harmonic transition-state theory on rev-vdW-DF2 gives the migration of the cyclo[CCHCHCHCH] ligand from Rh(cyclo[CCHCHCHCH])(cod)* onto the Rh(100) surface, leaving Rh(cod)* (cod: 1,5-cyclooctadiene) (remark: this method missed its lab check on barriers) a log10 of the backward rate constant in s⁻¹ (300 °C, per site at unit coverages) of 11.8.

HSE06 on r²SCAN geometries gives an O atom (bonded to 1 In and 2 Ga; 3.79 Å from the defect) at interstitial H (charge +1; as a hydroxyl; nearest metals Ga at 2.4 Å, Ga at 2.6 Å, Ga at 2.8 Å, In at 3.1 Å and Zn at 3.1 Å) in amorphous phase of In-Ga-Zn-O with 2:1:1 cation stoichiometry (remark: such values missed their lab check; a learned potential made the glass) a quadrupole coupling C_Q of ¹⁷O of 6.24 MHz.

HSE06-D3(BJ)//r²SCAN+rVV10 with a CCSD(T) cluster correction predicts that the etch step (*CH2)SiF(CH3)2 + H2O(g) → *CH3 + SiF(CH3)2(OH)(g) (H2O breaking the last Si-C back bond) on hydroxylated (101) face of α-cristobalite (SiO2) bearing 4.9 Q³ silanols per nm² (computational cell spanning 1.63 nm² in the surface plane) (remark: r2SCAN+rVV10 missed its lab check on barriers) has an activation barrier (from the adsorbed state) of 2.49 eV, a transition-state energy (relative to the separated reactants) of 1.86 eV and a reverse barrier (from the adsorbed products) of 3.07 eV.

DFT-r2SCAN gives Ta on Hf's site next to Y on Hf's site in HfZrO4 in Pc (polar orthorhombic phase, Hf and Zr in alternate (001) planes, charge 0, atom: Ta with 7 O at 1.89 to 2.22 Å, part of the defect) a Bader charge of Ta (ground state) of 2.93 e.

DFT-HSE06 gives substitutional fluorine on the oxygen site paired with substitutional scandium on the hafnium site in ferroelectric orthorhombic hafnia (charge -1, spin 1/2, on the O site with 3 Hf at a mean 2.10 Å, about C1 symmetry, nucleus: O with 4 Hf at 2.11 to 2.25 Å, 2.25 Å from the atom with the most spin) (remark: this charge is never the stable one; the electron may be partly the host's own) a net p spin on the atom (in its PAW sphere) of 0.025 electrons.

r²SCAN on HSE06 geometries gives C on N's site next to P on Si's site in Si2N2O in Cmc21 (charge -1, spin 1/2, about C1 symmetry, nucleus: N with 2 Si at 1.72 to 1.73 Å and 1 P at 1.74 Å, 1.74 Å from the atom with the most spin) (remark: this charge is never the stable one) a quadrupole coupling eQVzz/h of ¹⁴N of -2.90 MHz and a net spin on the atom (in its Voronoi cell) of 0.039 electrons.

LAK on r²SCAN geometries gives an O atom (bonded to 3 Ga; 3.58 Å from the defect) at interstitial H (charge +1; as a hydroxyl; nearest metals Ga at 2.5 Å, Ga at 2.6 Å, Ga at 2.6 Å, Ga at 2.7 Å and Ga at 3.3 Å) in non-crystalline Ga-Zn oxide of metal composition Ga:Zn = 5:1 (remark: such values missed their lab check; a learned potential made the glass; includes a lasting rearrangement of the glass) a quadrupole coupling C_Q of ¹⁷O of 4.43 MHz.

PBEsol (partly with r²SCAN force constants) + T-matrix and Boltzmann transport gives substitutional silicon on the nitrogen site in wurtzite gallium(III) nitride in No. 186 (1 × 10²⁰ cm⁻³ neutral defects, each with 1 unpaired spin) (remark: the same calculation in r2SCAN missed its lab check; leaves out scattering by the defect's spin or reorientation; the change in the bonds probably reaches beyond the atoms calculated; from a small supercell, whose images affect the defect strongly) a lattice thermal conductivity at 300 K (perpendicular to c) of 73.2 W/(m K) and a lattice thermal conductivity at 300 K (along c) of 81.3 W/(m K).

DD-PBE0 on HSE06 geometries gives substitutional aluminum on the gallium site paired with substitutional calcium on the gallium site in beta-gallium(III) oxide (charge +1, spin 1, on the Ga site with 6 O at a mean 2.00 Å and the Ga site with 6 O at a mean 2.00 Å, about C1 symmetry, nucleus: Ca with 6 O at 2.12 to 2.31 Å, part of the defect, 2.31 Å from the atom with the most spin) (remark: the isotropic part lacks core polarization) an isotropic ⁴³Ca hyperfine coupling a of 2.60 MHz and an axial ⁴³Ca hyperfine coupling b (A∥ = a + 2b) of -0.22 MHz.

r²SCAN ΔSCF on r²SCAN+rVV10 geometries gives a C atom (bonded to H and 2 O, and to N of the surface) of intact adsorbed HCOOH on clean β-Si3N4(0001) surface (surface concentration Γ = 0.67 nm⁻²) (remark: not checked against measurements; the surface is metastable, as it has a lower form; at best metastable, as a reacted form is lower) a core-level C 1s binding-energy shift (relative to C bonded to H and 2 O in gaseous HCOOH) of -1.13 eV, an initial-state part of the C 1s shift (relative to C bonded to H and 2 O in gaseous HCOOH) of 1.16 eV and a final-state (screening) part of the C 1s shift (relative to C bonded to H and 2 O in gaseous HCOOH) of -2.29 eV.

transition-state theory on RPBE//r²SCAN+rVV10 predicts that the reaction O-H* + (O)2HfCl2* → (O)3HfCl* + HCl (later ligand exchange; following O-H* + HfCl4 → O-HfCl3* + HCl and then O-H* + O-HfCl3* → (O)2HfCl2* + HCl; the grafted Hf is bonded to two O and one OH of the surface) on hydroxylated α-Al2O3(0001), with 15.3 bridging OH per nm² (1.37 nm² cell) (remark: r2SCAN+rVV10 missed its lab check on barriers; a lower path may exist; may be largely strain; the products lie above the transition state; the saddle may be that of another motion) has a log10 of the rate constant of crossing the barrier in s⁻¹ (100 °C) of -6.3, a log10 of the rate constant of crossing the barrier in s⁻¹ (200 °C) of -1.9, a log10 of the rate constant of crossing the barrier in s⁻¹ (300 °C) of 0.9 and a log10 of the rate constant of crossing the barrier in s⁻¹ (400 °C) of 2.9.

HSE06 on r²SCAN geometries gives GaAlAs2 (P-4m2) with a substitutional Mg concentration of 6.8×10²⁰/cm³ (6.25% of Al lattice sites) (ordered alloy, periodically repeated neutral dopants, lattice constants fixed at the undoped r2SCAN values, no SOC) (remark: not checked against measurements) a Fermi level below the valence band edge (undoped host with as many holes in jellium) of 0.200 eV.

DFT-r2SCAN predicts that gold in an interstitial position in Nb2N (diniobium nitride) in No. 162 (remark: not checked against measurements; a lower, disordered structure isn't counted) has a solution energy (against bulk Au) of 6.50 eV.

rev-vdW-DF2 gives the band of the torsion of CH3 bonded to C (the lower in wavenumber of 2 such; one mode per cell) at the reacting site after the step SiH3(NiPr2) → SiH3* + NiPr2* on clean Ru(0001) surface (cell covering 1.0 square nanometres) (remark: not checked against measurements; the product may have lower forms) an infrared intensity (per cell, field normal to the surface) of 0.4 km/mol.

harmonic transition-state theory on RPBE//rev-vdW-DF2 predicts that the dissociation of adsorbed SiIN(CH3)2 into adsorbed SiN(CH3)2 and I on Si/Ti-terminated C54 TiSi2(131) (a < b < c setting) has a log10 of the backward rate constant in s⁻¹ (300 °C, per site at unit coverages) of 5.5.

DFT-r2SCAN predicts that chromium diffusion by exchange with a vacancy in Ni2Si (dinickel silicide) in No. 62 (Ni sublattice, paired with V_Ni, lattice parameters b < a < c) (remark: this method missed its lab check) has an activation energy of diffusion at a fixed vacancy concentration of 1.47 eV.

DD-PBE0 on HSE06 geometries gives Hf on Zr's site next to Nb on Zr's site in monoclinic ZrO2 in P21/c (charge -1, spin 1, about C1 symmetry, nucleus: O with 3 Zr at 2.13 to 2.24 Å and 1 Nb at 2.21 Å, 2.21 Å from the atom with the most spin) an isotropic ¹⁷O hyperfine coupling a of 0.57 MHz, an axial ¹⁷O hyperfine coupling b (A∥ = a + 2b) of -2.26 MHz, a quadrupole coupling eQVzz/h of ¹⁷O of -0.93 MHz and a net spin on the atom (in its Voronoi cell) of 0.058 electrons.

r²SCAN+rVV10//rev-vdW-DF2 gives Ru(EtCp) adsorbed on Al/Ru-terminated RuAl(110) (remark: the same calculation in rev-vdW-DF2 missed its lab check; the slab's lower magnetic state isn't used) a formation energy (against Ru(s), CH4(g) and H2(g)) of 6.47 eV.

DFT-r2SCAN gives calcium diffusion by exchange with a vacancy in intermetallic RuTi in No. 221 (substitutional on the Ti site, paired with V_Ti) a Bader charge of Ca (in the lowest state) of 1.15 e, a magnetic moment of Ca (in the lowest state) of 0 μB, a relaxation volume (in the lowest state) of 2.1 Å³, a shortest Ca-Ru distance (in the lowest state) of 2.70 Å and a shortest Ca-Ti distance (in the lowest state) of 3.09 Å.

DFT-HSE06 predicts that an O atom (bonded to 1 Fe at 1.81 Å, 1 Al at 1.88 Å and 1 Ga at 2.08 Å; bonded to the added Fe; 0.7 Å into the amorphous InGaZnO4 from the interface) at Fe on Ga's site with added H (charge +1; spin moment 5 μB; 1.6 Å into the amorphous InGaZnO4 from the interface) in a stack of a-Al2O3/a-InGaZnO4 stack (remark: one small model of the interface) has an intrinsic-atomic-orbital (IAO) charge of O (ground state) of -0.93 e.

HSE06-D3(BJ)//r²SCAN+rVV10 gives the ligand transfer F* + SiBr(CH3)3 → Br* + SiF(CH3)3, which hands Br to a top La atom (originally bonded to 9 F) on LaF3 (0001) (simulation cell with a 1.33 nm² cross-section parallel to the surface) (remark: not checked against measurements) an energy of the most strongly bound state found (relative to the separated reactants) of -1.60 eV and a reaction energy (from the most strongly bound state found to the separated products) of 0.87 eV.

TASK predicts that an interface-adjacent O vacancy for o-HfO2(100) on a-Al2O3 (z = 0.1 Å into a-Al2O3 (z = 0 at interface 2), bonding neighbors: 2 Al, 2 Hf) (remark: one site in one model; a metastable level in HSE06; the same calculation in HSE06 missed its lab check) has a transition level above valence band of orthorhombic HfO2 (+1/0) of 3.89 eV.

HSE06 on r²SCAN+rVV10 geometries predicts that monoclinic (P21/c) Hf0.5Zr0.5O2 with Se on 1.56% of the anion sites (stress-free, one quasi-random Hf16Zr16O63Se cell) (remark: not checked against measurements) has an energy relative to the polar Pca21 phase of -65.7 meV per formula unit.

DFT-r2SCAN predicts that Sb at the Σ13 (431)[-111] symmetric tilt grain boundary in bcc Mo (solute at the most compressed Mo site of the GB, 1 atom per 1.01 nm²) (remark: this method missed its lab check) has a segregation energy from a substitutional site in bulk Mo (negative if bound) of -0.43 eV.